r2SCAN+rVV10 predicts that the reaction Ru(EtCp)2 → Ru(EtCp)* + EtCp* (Ru(EtCp)2 = bis(ethylcyclopentadienyl)ruthenium) on bare a-HfO₂ (in-plane cell area 1.19 nm²) (remark: this method missed its lab check on barriers; a lower path may exist; crowded by its periodic images; one patch of a glass that a learned potential made) has an activation energy E_a referenced to the adsorbed state of 2.43 eV. rev-vdW-DF2//r2SCAN+rVV10 predicts that the reaction [C2H5S2]* + MoCl5 → Cl* + [C2H5S2]MoCl4* at a full inhibitor layer of 1,2-ethanedithiol (bound by ethanedithiol → C2H5S2* + ½ H2; 3.4 per nm²) on pristine (100) surface of TiN (in-plane cell area 1.78 nm²) (remark: not checked against measurements; its electronic state is in doubt; the adsorbed precursor is ionized, so this holds only at about one per cell; the reference layer relaxed to a lower form) has an activation energy E_a referenced to the adsorbed state of 0.77 eV.